DFT results

Within LDA, Ta3V3Si2Ge [P-6] (remark: doubtful: it includes the strain energy of another functional's geometry) is found to have an energy of mixing from TaVGe and TaVSi in the P-62m structure of -11.79 meV/atom.